Y₅Si₃ [No. 193], point defect Ba(Y) (15-fold site), site fraction 1/20 by HSE03 => density of states within about 0.4 eV of the Fermi level 0.516 states/eV per atom